Calculated properties

Task: estimate the r2SCAN + SOC result for β-silver metavanadate in Cm, No. 8 (remark: The holes are so heavy that they may hop rather than move in bands, which the calculation assumes).
Answer: electrical conductivity per relaxation time σ/τ of the undoped material in its most conductive direction at 900 K 0.00046 ×10¹⁸ per Ω m s, undoped conductivity-to-relaxation-time ratio in the second most conductive principal direction at 900 K 0.00027 ×10¹⁸ per Ω m s and σ3/τ (undoped, 900 K) 9.9e-05 ×10¹⁸ per Ω m s

Task: estimate the r2SCAN + SOC result for MgCu4Sn in F-43m, No. 216 (remark: The undoped crystal's own electrons and holes change the coefficient by 10 μV/K or more up to 10²¹ per cm³ at 300 K, up to 10²¹ at 600 K and up to 10²¹ at 900 K, and the second set's often at heavier doping and lower temperature too. Those values hang on the overlap, and on giving electrons and holes the same relaxation time. r2SCAN can close a real gap. HSE06 gives these bands no gap).
Answer: undoped conductivity σ divided by scattering time τ at 300 K 370 ×10¹⁸ per Ω m s, undoped conductivity σ divided by scattering time τ at 600 K 370 ×10¹⁸ per Ω m s and undoped conductivity σ divided by scattering time τ at 900 K 380 ×10¹⁸ per Ω m s

Task: estimate the HSE06 + SOC result for Zr2N2S in P63/mmc.
Answer: undoped conductivity σ divided by scattering time τ at 900 K 0.00071 ×10¹⁸ per Ω m s

Q: What does r2SCAN + SOC give for Mg2Rh5GeB2 in P4/mbm, No. 127 (remark: The undoped crystal's own electrons and holes change the coefficient by 10 μV/K or more up to 10²⁰ per cm³ at 300 K, up to 10²⁰ at 600 K and up to 10²¹ at 900 K, and the second set's often at heavier doping and lower temperature too. Those values hang on the overlap, and on giving electrons and holes the same relaxation time. r2SCAN can close a real gap)?
A: The relaxation-time-normalized electrical conductivity of the undoped crystal parallel to the a axis at 300 K is 120 ×10¹⁸ per Ω m s, the relaxation-time-normalized electrical conductivity of the undoped crystal parallel to the a axis at 600 K is 120 ×10¹⁸ per Ω m s, the relaxation-time-normalized electrical conductivity of the undoped crystal parallel to the a axis at 900 K is 120 ×10¹⁸ per Ω m s, the undoped electrical conductivity over relaxation time along the c axis at 300 K is 220 ×10¹⁸ per Ω m s, the undoped electrical conductivity over relaxation time along the c axis at 600 K is 230 ×10¹⁸ per Ω m s and the undoped electrical conductivity over relaxation time along the c axis at 900 K is 240 ×10¹⁸ per Ω m s.